An O atom (bonded to 2 Ga and 1 Zn; 2.67 Å from the defect) at an O vacancy holding one H (charge -1; as H on metal; the missing O was bonded to 1 Ga and 2 Zn; nearest metals Ga at 1.6 Å, Zn at 2.4 Å, Zn at 2.8 Å, Zn at 3.3 Å and Ga at 3.3 Å) in low-density amorphous InGaZnO4 (5.53 g/cm³) was studied in LAK on r²SCAN geometries (remark: such values missed their lab check; a learned potential made the glass; metals trap two of the electrons, and in HSE06 such forms are almost never as stable as charge +1), where its C_Q(¹⁷O) equals 4.55 MHz.